CrP2O7 (space group P21)
functional: r2SCAN
maximum longitudinal piezoelectric strain coefficient: 3.3 pC/N
e_33,max: 0.39 C/m²
largest thin-film transverse piezoelectric coefficient e31,f: 0.43 C/m²
d_h: 2.3 pC/N
minimum principal piezoelectric strain coefficient for a field along the polar axis: -3.25 pC/N
largest shear piezoelectric strain constant: 7.8 pC/N